We ran r2SCAN on monoclinic Hf$_{4}$PSe$_{5}$ in #12 and found that its unscreened plasma energy of free electrons is 2.78 eV, its least unscreened plasma energy over polarisations is 1.53 eV, its lowest plasmon is 1.12 eV, its width of clear window above plasmon is 0.00 eV, its sunlight absorbed by an opaque piece is 57 % and its daylight through a 10 nm film is 30 %.

When Nb3Ir2In3 in P-62m is calculated with r2SCAN, the unscreened plasma energy of free electrons is 3.19 eV, the least unscreened plasma energy over polarisations is 2.82 eV, the lowest plasmon is 14.14 eV, the sunlight absorbed by an opaque piece is 41 %, the daylight through a 10 nm film is 19 % and the width of hyperbolic range is 0.00 eV.

When tetragonal CaNiPdSi$_{2}$ in #119 is calculated with r2SCAN, the unscreened plasma energy of free electrons is 5.24 eV, the lowest plasmon is 16.10 eV, the plasmonic quality −ε1/ε2 at 633 nm is 0.54, the sunlight absorbed by an opaque piece is 37 %, the daylight through a 10 nm film is 43 % and the width of hyperbolic range is 0.00 eV.

We ran r2SCAN on cubic TiV$_{2}$Al in #216 and found that its unscreened plasma energy of free electrons is 3.19 eV, its lowest plasmon is 7.74 eV, its sunlight absorbed by an opaque piece is 46 %, its daylight through a 10 nm film is 24 % and its mean interband ε2 from 800 to 2500 nm is 27.

When tetragonal ThRh$_{2}$Ge$_{2}$ in #139 is calculated with r2SCAN, the unscreened plasma energy of free electrons is 3.79 eV, the least unscreened plasma energy over polarisations is 3.19 eV, the lowest plasmon is 15.75 eV, the sunlight absorbed by an opaque piece is 47 %, the daylight through a 10 nm film is 30 % and the width of hyperbolic range is 0.00 eV.

We ran r2SCAN on trigonal ZrTi$_{3}$Sb$_{2}$P$_{2}$ in #156 and found that its unscreened plasma energy of free electrons is 2.22 eV, its least unscreened plasma energy over polarisations is 2.00 eV, its lowest plasmon is 18.47 eV, its sunlight absorbed by an opaque piece is 48 %, its daylight through a 10 nm film is 28 % and its width of hyperbolic range is 0.00 eV.

We ran r2SCAN on tetragonal Pt$_{9}$In$_{2}$Al in #123 and found that its unscreened plasma energy of free electrons is 4.42 eV, its least unscreened plasma energy over polarisations is 3.84 eV, its lowest plasmon is 22.97 eV, its sunlight absorbed by an opaque piece is 39 %, its daylight through a 10 nm film is 11 % and its width of hyperbolic range is 0.00 eV.

When hexagonal Ag$_{4}$Zn$_{3}$ in #191 is calculated with r2SCAN, the unscreened plasma energy of free electrons is 7.82 eV, the least unscreened plasma energy over polarisations is 7.42 eV, the lowest plasmon is 7.35 eV, the plasmonic quality −ε1/ε2 at 633 nm is 0.68, the sunlight absorbed by an opaque piece is 23 % and the daylight through a 10 nm film is 23 %.

We ran r2SCAN on orthorhombic La$_{3}$Ag$_{2}$In$_{9}$ in #71 and found that its unscreened plasma energy of free electrons is 3.47 eV, its least unscreened plasma energy over polarisations is 2.78 eV, its lowest plasmon is 11.46 eV, its plasmonic quality −ε1/ε2 at 633 nm is 0.14, its sunlight absorbed by an opaque piece is 38 % and its daylight through a 10 nm film is 19 %.

We ran r2SCAN on orthorhombic Zr$_{3}$IrGa$_{3}$ in #63 and found that its unscreened plasma energy of free electrons is 3.45 eV, its least unscreened plasma energy over polarisations is 2.87 eV, its lowest plasmon is 16.80 eV, its plasmonic quality −ε1/ε2 at 633 nm is 0.12, its sunlight absorbed by an opaque piece is 44 % and its daylight through a 10 nm film is 29 %.

We ran r2SCAN+rVV10 on monoclinic Ba$_{2}$CaYTe$_{4}$ in #10 and found that its unscreened plasma energy of free electrons is 2.95 eV, its least unscreened plasma energy over polarisations is 2.80 eV, its lowest plasmon is 1.19 eV, its width of clear window above plasmon is 1.56 eV, its sunlight absorbed by an opaque piece is 74 % and its daylight through a 10 nm film is 89 %.

We ran r2SCAN on Ca5Ni4 in C2/m and found that its unscreened plasma energy of free electrons is 2.82 eV, its least unscreened plasma energy over polarisations is 2.48 eV, its lowest plasmon is 7.46 eV, its plasmonic quality −ε1/ε2 at 633 nm is 0.12, its sunlight absorbed by an opaque piece is 44 % and its daylight through a 10 nm film is 31 %.

We ran r2SCAN on cubic TiPdPtIn in #216 and found that its unscreened plasma energy of free electrons is 3.93 eV, its lowest plasmon is 12.64 eV, its sunlight absorbed by an opaque piece is 47 %, its daylight through a 10 nm film is 31 % and its mean interband ε2 from 800 to 2500 nm is 34.

When tetragonal Sr$_{2}$SnBiN in #123 is calculated with r2SCAN+rVV10, the unscreened plasma energy of free electrons is 3.70 eV, the least unscreened plasma energy over polarisations is 3.64 eV, the lowest plasmon is 8.98 eV, the plasmonic quality −ε1/ε2 at 633 nm is 0.41, the sunlight absorbed by an opaque piece is 45 % and the daylight through a 10 nm film is 38 %.

We ran r2SCAN on hexagonal Y$_{3}$PtZn$_{3}$Ge$_{2}$ in #189 and found that its unscreened plasma energy of free electrons is 2.73 eV, its least unscreened plasma energy over polarisations is 2.53 eV, its lowest plasmon is 14.55 eV, its sunlight absorbed by an opaque piece is 51 %, its daylight through a 10 nm film is 25 % and its width of hyperbolic range is 0.00 eV.

When tetragonal Zr$_{4}$IrSi in #124 is calculated with r2SCAN, the unscreened plasma energy of free electrons is 2.54 eV, the least unscreened plasma energy over polarisations is 2.35 eV, the lowest plasmon is 15.77 eV, the plasmonic quality −ε1/ε2 at 633 nm is 0.09, the sunlight absorbed by an opaque piece is 41 % and the daylight through a 10 nm film is 25 %.

We ran r2SCAN on tetragonal Ag$_{9}$GaAl$_{2}$ in #123 and found that its unscreened plasma energy of free electrons is 7.86 eV, its least unscreened plasma energy over polarisations is 7.78 eV, its plasmonic quality −ε1/ε2 at 633 nm is 2.1, its sunlight absorbed by an opaque piece is 18 %, its daylight through a 10 nm film is 37 % and its width of hyperbolic range is 0.00 eV.

When La4ZnIn3 in P4/mmm is calculated with r2SCAN, the unscreened plasma energy of free electrons is 3.12 eV, the least unscreened plasma energy over polarisations is 3.03 eV, the lowest plasmon is 11.61 eV, the plasmonic quality −ε1/ε2 at 633 nm is 0.05, the sunlight absorbed by an opaque piece is 40 % and the daylight through a 10 nm film is 19 %.

When hexagonal RhPtZn$_{3}$Sn$_{2}$ in #194 is calculated with r2SCAN, the unscreened plasma energy of free electrons is 5.51 eV, the least unscreened plasma energy over polarisations is 4.41 eV, the lowest plasmon is 13.92 eV, the plasmonic quality −ε1/ε2 at 633 nm is 0.15, the sunlight absorbed by an opaque piece is 38 % and the daylight through a 10 nm film is 31 %.

When cubic Fe$_{2}$MnSi in #225 is calculated with r2SCAN, the unscreened plasma energy of free electrons is 3.12 eV, the lowest plasmon is 21.92 eV, the sunlight absorbed by an opaque piece is 46 %, the daylight through a 10 nm film is 20 % and the mean interband ε2 from 800 to 2500 nm is 29.

We ran r2SCAN on tetragonal Ba$_{3}$MgZn$_{2}$ in #123 and found that its unscreened plasma energy of free electrons is 4.04 eV, its least unscreened plasma energy over polarisations is 3.86 eV, its lowest plasmon is 8.12 eV, its plasmonic quality −ε1/ε2 at 633 nm is 0.24, its sunlight absorbed by an opaque piece is 38 % and its daylight through a 10 nm film is 35 %.

We ran r2SCAN on HoPd2Si2 in No. 139 and found that its unscreened plasma energy of free electrons is 5.60 eV, its least unscreened plasma energy over polarisations is 4.78 eV, its lowest plasmon is 16.31 eV, its plasmonic quality −ε1/ε2 at 633 nm is 0.46, its sunlight absorbed by an opaque piece is 39 % and its daylight through a 10 nm film is 42 %.

When orthorhombic Nb$_{3}$GaN in #63 is calculated with r2SCAN, the unscreened plasma energy of free electrons is 3.75 eV, the least unscreened plasma energy over polarisations is 3.11 eV, the lowest plasmon is 20.04 eV, the sunlight absorbed by an opaque piece is 42 %, the daylight through a 10 nm film is 18 % and the width of hyperbolic range is 0.00 eV.

When V5GaAl2 in I4/mmm is calculated with r2SCAN, the unscreened plasma energy of free electrons is 3.19 eV, the least unscreened plasma energy over polarisations is 3.06 eV, the lowest plasmon is 18.56 eV, the sunlight absorbed by an opaque piece is 41 %, the daylight through a 10 nm film is 20 % and the width of hyperbolic range is 0.00 eV.

When NiFe(BO3)2 in R-3 is calculated with r2SCAN+U, the unscreened plasma energy of free electrons is 2.04 eV, the least unscreened plasma energy over polarisations is 1.77 eV, the sunlight absorbed by an opaque piece is 79 %, the daylight through a 10 nm film is 85 %, the width of hyperbolic range is 0.00 eV and the mean interband ε2 from 800 to 2500 nm is 4.6.

We ran r2SCAN on Pd8Zn3P2 in Cmmm and found that its unscreened plasma energy of free electrons is 4.12 eV, its least unscreened plasma energy over polarisations is 3.78 eV, its lowest plasmon is 15.38 eV, its plasmonic quality −ε1/ε2 at 633 nm is 0.37, its sunlight absorbed by an opaque piece is 39 % and its daylight through a 10 nm film is 30 %.

When Y2Mg17 in R-3m is calculated with r2SCAN, the unscreened plasma energy of free electrons is 3.37 eV, the least unscreened plasma energy over polarisations is 3.24 eV, the lowest plasmon is 10.84 eV, the plasmonic quality −ε1/ε2 at 633 nm is 0.94, the sunlight absorbed by an opaque piece is 25 % and the daylight through a 10 nm film is 18 %.

We ran r2SCAN on orthorhombic Sr$_{2}$Pd$_{3}$Ge$_{5}$ in #72 and found that its unscreened plasma energy of free electrons is 3.54 eV, its least unscreened plasma energy over polarisations is 3.21 eV, its lowest plasmon is 13.43 eV, its plasmonic quality −ε1/ε2 at 633 nm is 0.53, its sunlight absorbed by an opaque piece is 38 % and its daylight through a 10 nm film is 36 %.

We ran r2SCAN on tetragonal Zr$_{2}$RuGa$_{8}$ in #123 and found that its unscreened plasma energy of free electrons is 5.34 eV, its least unscreened plasma energy over polarisations is 4.62 eV, its lowest plasmon is 15.26 eV, its plasmonic quality −ε1/ε2 at 633 nm is 0.02, its sunlight absorbed by an opaque piece is 39 % and its daylight through a 10 nm film is 24 %.

We ran r2SCAN on alpha-Nb$_{2}$C in #62 and found that its unscreened plasma energy of free electrons is 2.29 eV, its least unscreened plasma energy over polarisations is 2.12 eV, its lowest plasmon is 20.95 eV, its sunlight absorbed by an opaque piece is 44 %, its daylight through a 10 nm film is 20 % and its width of hyperbolic range is 0.00 eV.

When cubic ZrMoZn$_{4}$ in #216 is calculated with r2SCAN, the unscreened plasma energy of free electrons is 2.40 eV, the lowest plasmon is 15.56 eV, the sunlight absorbed by an opaque piece is 45 %, the daylight through a 10 nm film is 20 % and the mean interband ε2 from 800 to 2500 nm is 38.

We ran r2SCAN on W2RhIr5 in Amm2 and found that its unscreened plasma energy of free electrons is 4.67 eV, its least unscreened plasma energy over polarisations is 4.48 eV, its sunlight absorbed by an opaque piece is 40 %, its daylight through a 10 nm film is 10 %, its width of hyperbolic range is 0.00 eV and its mean interband ε2 from 800 to 2500 nm is 38.